First-principles data

Q: What does r2SCAN+rVV10 give for Heusler Co2MnGa?
A: The density of states N(E) averaged over approximately EF ± 0.2 eV is 0.653 states/eV per atom, the mean Fermi velocity ⟨vF⟩ is 2.336 10⁵ m/s, the spin polarisation in the vicinity of the Fermi level is 18.32 % and the highest spin magnetic moment among all atomic sites is 2.975 μB.
As measured, Co2MnGa (Fm-3m) has an ordered moment of 3 μB (L21, for Mn).

Task: estimate the HSE06 result for La2ZnGe (space group Fm-3m, cubic).
Answer: density of states N(E) averaged over approximately EF ± 0.2 eV 0.499 states/eV per atom, mean Fermi velocity ⟨vF⟩ 5.012 10⁵ m/s, GH 29.49 GPa, VRH Young's modulus 75.60 GPa, C11 84.44 GPa and C12 44.36 GPa

Q: What does HSE06 give for Sr3ZnGe3Si2 (space group P-62m)?
A: The density of states N(E) averaged over approximately EF ± 0.2 eV is 0.277 states/eV per atom.

Task: estimate the vdW-DF2 result for NbF4 (space group I4/mmm).
Answer: density of states N(E) averaged over approximately EF ± 0.2 eV 0.596 states/eV per atom

Q: What does HSE06 give for Zr3NiAgCuAl3 (space group P-6, hexagonal)?
A: The density of states N(E) averaged over approximately EF ± 0.2 eV is 0.334 states/eV per atom.

Q: What does OFR2 give for NiAuIn2 (space group P-3m1, trigonal)?
A: The density of states N(E) averaged over approximately EF ± 0.2 eV is 0.419 states/eV per atom and the mean Fermi velocity ⟨vF⟩ is 8.591 10⁵ m/s.

Task: estimate the WC result for MgZr3 (space group P-6m2, hexagonal).
Answer: density of states N(E) averaged over approximately EF ± 0.2 eV 0.885 states/eV per atom and mean Fermi velocity ⟨vF⟩ 3.342 10⁵ m/s

Q: What does r2SCAN give for TiRuCu (space group I4mm)?
A: The density of states N(E) averaged over approximately EF ± 0.2 eV is 0.838 states/eV per atom, the mean Fermi velocity ⟨vF⟩ is 2.560 10⁵ m/s, the isotropically averaged Drude plasma energy is 3.906 eV, the Drude ħω_p (ab-plane component) is 3.250 eV, the ωp ∥ c is 4.965 eV and the ρ0λ averaged over transport directions is 10.57 10⁻¹⁶ Ω m².

Task: estimate the PBEsol+SOC result for Ni5Pb (space group R32, rhombohedral) (constrained to the Pd5Pb lattice).
Answer: density of states N(E) averaged over approximately EF ± 0.2 eV 1.830 states/eV per atom, highest spin magnetic moment among all atomic sites 0.500 μB and maximum absolute local orbital moment 0.067 μB

Task: estimate the MS-B86bl result for BaAu2Ni (space group R-3m, rhombohedral).
Answer: density of states N(E) averaged over approximately EF ± 0.2 eV 0.592 states/eV per atom and mean Fermi velocity ⟨vF⟩ 4.758 10⁵ m/s

Task: estimate the r2SCAN+D3(BJ) result for Zr3Pd2Zn (space group P4mm).
Answer: density of states N(E) averaged over approximately EF ± 0.2 eV 0.766 states/eV per atom

Task: estimate the BLYP result for Y2CoPtB (space group P4/mmm).
Answer: density of states N(E) averaged over approximately EF ± 0.2 eV 0.656 states/eV per atom

Q: What does LDA give for Zr4N (space group Pm-3m, cubic)?
A: The density of states N(E) averaged over approximately EF ± 0.2 eV is 0.870 states/eV per atom.

Q: What does PBEsol give for Ru2RhAl3 (space group Cmmm, orthorhombic)?
A: The density of states N(E) averaged over approximately EF ± 0.2 eV is 0.661 states/eV per atom.

Task: estimate the r2SCAN+D3(BJ)-ATM result for ZnSi (space group R-3m, rhombohedral).
Answer: density of states N(E) averaged over approximately EF ± 0.2 eV 0.348 states/eV per atom

Q: What does HSE06 give for PtPd3 (space group Cmmm, orthorhombic)?
A: The density of states N(E) averaged over approximately EF ± 0.2 eV is 1.351 states/eV per atom and the mean Fermi velocity ⟨vF⟩ is 3.301 10⁵ m/s.